Compound & Space group & Functional & Remark & Result & experiment \\
\hline
Sn2NiY3 & Pnma, no. 62 & r2SCAN meta-GGA & the magnetic order is undecided & largest atomic moment 0.10 μB; magnetisation 0.06 T; size of the spin polarisation at Fermi level 4 % & - \\
CaV2O9P2 & Pnma, no. 62 & r²SCAN+U & the magnetic order is undecided & largest atomic moment 1.60 μB; magnetisation 0.28 T; lead of parallel spins over the best other order 1 meV per magnetic atom & - \\
AlCo2Fe2 & R-3m, no. 166 & r2SCAN meta-GGA & - & largest atomic moment 2.93 μB; magnetisation 1.61 T; size of the spin polarisation at Fermi level 2 %; lead of parallel spins over the best other order 114 meV per magnetic atom & - \\
Al3Ni4Mn & R-3m, no. 166 & r2SCAN meta-GGA & the magnetic order is undecided & largest atomic moment 3.63 μB; magnetisation 0.00 T; size of the spin polarisation at Fermi level 0.00 %; lead of parallel spins over the best other order -4 meV per magnetic atom & - \\
VNiO4 & C2/c, no. 15 & r2SCAN meta-GGA & - & largest atomic moment 0.89 μB; magnetisation 0.00 T; lead of parallel spins over the best other order -2 meV per magnetic atom & - \\
Ga7Fe9O24 & P1, no. 1 & r2SCAN meta-GGA & - & largest atomic moment 3.81 μB; magnetisation 0.14 T; lead of parallel spins over the best other order -249 meV per magnetic atom & - \\
K2MnV2O7 & P-421m & r²SCAN+U & - & largest atomic moment 4.01 μB; magnetisation 0.00 T; lead of parallel spins over the best other order -1 meV per magnetic atom & - \\
BiRu2O7 & I212121 & r2SCAN meta-GGA & - & largest atomic moment 1.12 μB; magnetisation 0.00 T; size of the spin polarisation at Fermi level 0.00 %; lead of parallel spins over the best other order -63 meV per magnetic atom & - \\
Ga3Co8Mn4Ge & R-3m, no. 166 & r2SCAN meta-GGA & the magnetic order is undecided & largest atomic moment 3.02 μB; magnetisation 1.15 T; size of the spin polarisation at Fermi level 40 %; lead of parallel spins over the best other order 1 meV per magnetic atom & - \\
WMnYRbO6 & P21, no. 4 & r2SCAN meta-GGA & - & largest atomic moment 3.92 μB; magnetisation 0.00 T; lead of parallel spins over the best other order -10 meV per magnetic atom & - \\
VIn3O6 & R-3, no. 148 & r²SCAN+U & the magnetic order is undecided & largest atomic moment 1.57 μB; magnetisation 0.19 T; lead of parallel spins over the best other order 0.4 meV per magnetic atom & - \\
MnGe2 & I4/mcm & r2SCAN meta-GGA & - & largest atomic moment 2.70 μB; magnetisation 0.00 T; size of the spin polarisation at Fermi level 0.00 %; lead of parallel spins over the best other order -18 meV per magnetic atom & - \\
B2 RuTa & - & r2SCAN meta-GGA & - & largest atomic moment 0.51 μB; magnetisation 0.20 T; size of the spin polarisation at Fermi level 59 %; lead of parallel spins over the best other order 4.6 meV per magnetic atom & - \\
Fe17Nd2N3 & R-3m, no. 166 & r2SCAN meta-GGA & 4f moments left out & largest atomic moment 3.02 μB; magnetisation 1.86 T; size of the spin polarisation at Fermi level 3 %; lead of parallel spins over the best other order 155 meV per magnetic atom & saturation magnetisation 1.6 T (Th2Zn17 type, nitrogen content slightly below 3) \\
Mo2NbO6 & P42/mnm, no. 136 & r2SCAN meta-GGA & - & largest atomic moment 0.95 μB; magnetisation 0.00 T & - \\
Mn3OF5 & C2/m, no. 12 & r²SCAN+U & - & largest atomic moment 4.25 μB; magnetisation 0.00 T; lead of parallel spins over the best other order -13 meV per magnetic atom & - \\